DFT results

[HISS] TiRh [Cmmm]: density of electronic states g(E) within roughly 0.4 eV on either side of the Fermi level = 0.409 states/eV per atom
[DFT-r2SCAN] trigonal Ta₂ZrSi₂C₅ [P3m1]: density ρ = 7.256 g/cm³, ⟨dNN⟩ = 2.000 Å, length of lattice vector a = 3.290 Å, unit-cell parameter c = 13.90 Å, mean distance between the zirconium site and the 4 closest atoms = 2.140 Å
[SG4] CuGa3P2S2 [P-4m2]: mean atomic volume = 19.1 Å3/atom
[optB88-vdW] hexagonal Ti₃Ir₂Si₃ (titanium iridium silicide) [P6̄2m]: density of electronic states g(E) within roughly 0.2 eV on either side of the Fermi level = 0.703 states/eV per atom
[PET-OMAD-S (machine-learned potential)] Na2O [P42/mnm]: average κL at 300 K = 7.990 W/mK, κph(300 K) perpendicular to the c axis = 6.821 W/mK, lattice thermal conductivity parallel to c (300 K) = 10.33 W/mK, Tr(κL)/3 at 300 K with zero isotopic mass variance = 7.992 W/mK
[SevenNet-l3i5+D3(BJ) (machine-learned potential)] tetragonal Rb₂NaAuO (rubidium sodium gold oxide) [P4/mmm]: c44 = 13.13 GPa, isotropic Poisson ratio (VRH) = 0.241, polycrystalline longitudinal sound velocity = 2.782 km/s, vt (polycrystal) = 1.625 km/s, Debye temperature derived from elastic moduli = 176.5 K
[GFN1-xTB (tight binding)] cubic W [Pm3̄n], biaxially strained by +1.2% in the (110) plane: elastic strain energy = 5.904 meV/atom, avg. in-plane stress (+ = tension) = 4.084 GPa
[PET-OMAD-S (machine-learned potential)] Ga3AlN3As [Cm]: heat of formation = -0.50 eV per atom